First-principles data

Formula  Space group  Theory  Remark  Result
Co₂AlSi  P4/mmm  SevenNet-0 (machine-learned potential)  -  G_VRH 63.84 GPa; aggregate Young's modulus Y (VRH) 169.2 GPa; elastic modulus C11 259.5 GPa; elastic modulus C12 59.86 GPa; elastic modulus C13 152.2 GPa; elastic modulus C33 231.0 GPa
Hf₂W₃Mn  R-3m  MACE-MPA-0 (machine-learned potential)  -  G_VRH 91.66 GPa; aggregate Young's modulus Y (VRH) 243.0 GPa; elastic modulus C11 389.6 GPa; elastic modulus C12 189.1 GPa; elastic modulus C13 154.5 GPa; elastic modulus C33 326.9 GPa
Mn2GeS4  I-42m  SevenNet-l3i5 (machine-learned potential)  doubtful: it relaxed to a cell whose proportions differ from the given one's by over 8%  G_VRH 13.17 GPa; aggregate Young's modulus Y (VRH) 35.73 GPa; ν (Hill average) 0.356; longitudinal acoustic velocity (polycrystalline average) 4.379 km/s; transverse acoustic velocity vT in polycrystalline form 2.070 km/s; θD from elastic constants 240.5 K
ordered In₀.₂₅Al₀.₇₅P₀.₅Sb₀.₂₅As₀.₂₅  Amm2  DFT-LDA  -  G_VRH 35.12 GPa; aggregate Young's modulus Y (VRH) 90.31 GPa; highest Γ-point phonon frequency of the simulation cell 395.6 cm^-1; mixing energy relative to InAl₃P₂As₂ and InAl₃P₂Sb₂ in the Amm2 structure 26.65 meV atom⁻¹; ν (Hill average) 0.286; calculated Vickers hardness (empirical relation) 5.303 GPa
ZnCdGa4O8  F-43m  GGA-PBEsol  -  G_VRH 64.48 GPa; aggregate Young's modulus Y (VRH) 172.6 GPa; highest Γ-point phonon frequency of the simulation cell 737.3 cm^-1; mixing energy relative to ZnGa₂O₄ and CdGa₂O₄ in the Fd-3m structure 14.21 meV atom⁻¹; ν (Hill average) 0.339; longitudinal acoustic velocity (polycrystalline average) 6.466 km/s
CoCu₂  C2/m  PET-OMat-S (machine-learned potential)  -  G_VRH 55.77 GPa; aggregate Young's modulus Y (VRH) 149.3 GPa; ν (Hill average) 0.339; longitudinal acoustic velocity (polycrystalline average) 5.070 km/s; transverse acoustic velocity vT in polycrystalline form 2.503 km/s; θD from elastic constants 369.9 K
BeZnI₂Br₂  C2  SevenNet-l3i5+D3(BJ) (machine-learned potential)  -  G_VRH 5.03 GPa; aggregate Young's modulus Y (VRH) 12.95 GPa; highest Γ-point phonon frequency of the simulation cell 476.8 cm^-1; mixing energy relative to BeZnI₄ and BeZnBr₄ in the I222 structure 3.632 meV atom⁻¹; ν (Hill average) 0.287
MgZn2C3N6  C2/m  PET-OMat-S (machine-learned potential)  -  G_VRH 30.09 GPa; aggregate Young's modulus Y (VRH) 81.77 GPa; highest Γ-point phonon frequency of the simulation cell 2079 cm^-1; mixing energy relative to MgCN₂ and ZnCN₂ in the R-3m structure 0.060 meV atom⁻¹; ν (Hill average) 0.359; longitudinal acoustic velocity (polycrystalline average) 6.304 km/s
ordered Sc₀.₂₅In₀.₅Al₀.₂₅N  Cmmm  GGA-PBEsol  -  G_VRH 117.0 GPa; aggregate Young's modulus Y (VRH) 294.4 GPa; ν (Hill average) 0.258; longitudinal acoustic velocity (polycrystalline average) 7.380 km/s; transverse acoustic velocity vT in polycrystalline form 4.214 km/s
LiNbSO₆  R3  PET-OMat-S (machine-learned potential)  -  G_VRH 124.3 GPa; aggregate Young's modulus Y (VRH) 291.6 GPa; elastic modulus C11 308.8 GPa; elastic modulus C12 25.47 GPa; elastic modulus C13 91.67 GPa; elastic modulus C33 308.6 GPa
ordered Cd₀.₅Hg₀.₂₅Zn₀.₂₅Se  I-4  GGA-PBEsol  -  G_VRH 17.72 GPa; aggregate Young's modulus Y (VRH) 48.00 GPa; highest Γ-point phonon frequency of the simulation cell 205.2 cm^-1; mixing energy relative to Hg₃ZnSe₄ and Cd₃ZnSe₄ in the I-42m structure 1.834 meV atom⁻¹; ν (Hill average) 0.354; longitudinal acoustic velocity (polycrystalline average) 3.537 km/s
CaRhAlSi₂  I-4m2  MACE-MPA-0 (machine-learned potential)  -  G_VRH 53.72 GPa; aggregate Young's modulus Y (VRH) 139.3 GPa; elastic modulus C11 164.7 GPa; elastic modulus C12 73.05 GPa; elastic modulus C13 90.36 GPa; elastic modulus C33 198.2 GPa
ordered Ba₀.₅Sr₀.₅In₀.₅Ga₀.₅Al  Imm2  PET-OMat-S (machine-learned potential)  -  G_VRH 18.02 GPa; aggregate Young's modulus Y (VRH) 44.98 GPa; highest Γ-point phonon frequency of the simulation cell 239.3 cm^-1; mixing energy relative to BaSrGa₂Al₂ and BaSrIn₂Al₂ in the P4mm structure 0.640 meV atom⁻¹; ν (Hill average) 0.248; longitudinal acoustic velocity (polycrystalline average) 3.487 km/s
In₅NP₃As  R3m  MACE-MPA-0 (machine-learned potential)  -  G_VRH 26.67 GPa; aggregate Young's modulus Y (VRH) 70.88 GPa; elastic modulus C11 109.2 GPa; elastic modulus C12 50.16 GPa; elastic modulus C13 43.87 GPa; elastic modulus C33 128.2 GPa
ordered SrAuP₀.₅As₀.₅  P-6m2  PET-OMat-S (machine-learned potential)  -  G_VRH 32.69 GPa; aggregate Young's modulus Y (VRH) 82.85 GPa; elastic modulus C11 132.2 GPa; elastic modulus C12 54.77 GPa; elastic modulus C13 28.82 GPa; elastic modulus C33 75.27 GPa
LaAg₃In₂  Cmmm  PET-MAD-S 1.6 (machine-learned potential)  -  G_VRH 37.71 GPa; aggregate Young's modulus Y (VRH) 96.95 GPa; ν (Hill average) 0.285; longitudinal acoustic velocity (polycrystalline average) 3.820 km/s; transverse acoustic velocity vT in polycrystalline form 2.093 km/s; θD from elastic constants 247.0 K